Simulation summary

When Na2Cu2USe4 (C2/m) is calculated with r²SCAN, the magnetic moment is 0.0 μB/atom.

When triclinic C20H22Br2N2O2 (No. 2) is calculated with r²SCAN+rVV10, the occupation n_2p per N atom is 2.9, the band center ε_2p − E_VBM of occupied N states is -6.49 eV, the occupation n_4p per Br atom is 5.7 and the band center ε_4p − E_VBM of occupied Br states is -0.22 eV.

When tetragonal NbAu3Zn2 (No. 123) is calculated with r²SCAN, the first-neighbor distance r(Au–Zn) is 2.74 angstrom and the first-neighbor distance r(Nb–Au) is 2.88 angstrom.

We ran r²SCAN+U on beta-VO(SO4) (Pnma) and found that its pressure coefficient of the band gap dE_g/dP is -28.4 meV/GPa, its calculated change in band gap per unit volumetric strain is 1.50 eV, its calculated V(∂E_g^dir/∂V) is 2.01 eV, its d ln M/d ln V is 0.16 and its K is 52.9 GPa.

We ran r²SCAN+rVV10 on cubic YbPo (No. 225) and found that its ratio of bulk modulus to shear modulus is 1.43, its longitudinal acoustic velocity is 2.81 km/s, its shear wave velocity is 1.69 km/s, its Debye sound velocity v_D is 1.87 km/s, its characteristic Debye temperature Θ is 173 K and its lower limit of lattice thermal conductivity is 0.34 W/(m·K).

When trigonal Cs4BaP6O18 (No. 159) is calculated with r²SCAN+SOC, the hole-band spin splitting is 0.00 meV and the conduction band spin-splitting energy is 0.00 meV.

When orthorhombic SrGd2O4 (No. 62) is calculated with r²SCAN, the elastic stiffness constant C11 is 137 GPa, the elastic stiffness constant C12 is 73.1 GPa, the elastic stiffness constant C13 is 46.6 GPa, the elastic stiffness constant C22 is 261 GPa, the elastic stiffness constant C23 is 86.4 GPa and the elastic stiffness constant C33 is 207 GPa.

We ran HSE06 on RbCeZn2Br8 (R-3) and found that its calculated bandgap energy is 4.2 eV.

When monoclinic AuSnTe4 (No. 10) is calculated with r²SCAN+rVV10, the ρλ along the worst axis is 65.2 ×10⁻¹⁶ Ω m².

When tetragonal HfTiPdAu (No. 99) is calculated with r²SCAN, the mean atomic volume is 17 A^3/atom.

We ran r²SCAN on monoclinic Ca2V2O7 (No. 12) and found that its shear modulus of elasticity is 31.7 GPa, its Young's modulus is 84.0 GPa, its Poisson's coefficient ν is 0.32, its ρ_calc is 3.02 g/cc, its K is 76.9 GPa and its elastic anisotropy (universal index) is 1.6.

When monoclinic RaPu(PO4)2 (No. 15) is calculated with r²SCAN, the effective mass of electrons is 32.00 m₀.